DFT results

According to r2SCAN meta-GGA, CsCl-type nickel monoaluminide has a r2SCAN work of adhesion Wad to α-Al₂O₃(0001) of 1.63 J m⁻², an excess energy per unit area of the interface with (0001)-oriented sapphire at the r²SCAN level of 2.42 J m⁻² and a Wad/W_coh on α-Al2O3(0001) (r2SCAN) of 0.38.
According to r2SCAN meta-GGA, Hf₆NiGaSb (P6̄) has a volumetric mass density of 12.29 g/cm3, a ΔE vs. competing phases of 0 meV/atom, a cohesive energy of the solid of 5.84 eV/atom and a N(EF) of 0.61 per eV per atom.
At the r²SCAN+rVV10 level, tantalum dioxide (100) [P4₂/mnm] on top of magnesium iodide (0001) [P3̄m1], fit 2 (remark: this method failed a lab check: work of separation) shows an ideal work of separation of 0.231 J m⁻².
At the DFT (PBEsol) level, W₆RuC₇ (P6̄m2) shows a K0 of 403 GPa.
According to r²SCAN+rVV10, La₂CBr (R3̄m) (partner: Al(001)) has a work of adhesion to Al(001) (r2SCAN+rVV10) of 1.91 J m⁻² and a r2SCAN+rVV10 wetting ratio with Al(001) of 0.78.
According to HSE06 with r²SCAN's spin-orbit shift, the hafnium nitride chloride/bismuth oxybromide vdW heterojunction has a computed Eg(BiOBr) of 3.08 eV and a computed Eg(HfNCl) of 3.37 eV.
At the r²SCAN+rVV10 with HSE06 band edges level, tantalum diarsenide (100) [C2/m]/copper(I) iodide (110) [F4̄3m] (remark: this method failed a lab check: a barrier's change between two metals on one substrate) shows an n-SBH of 1.65 eV and a p-SBH of 0.901 eV.
At the r2SCAN meta-GGA level, ZrTa₃Re₄ (P4/mmm) shows a shear modulus of 129 GPa and a Young's modulus of 334 GPa.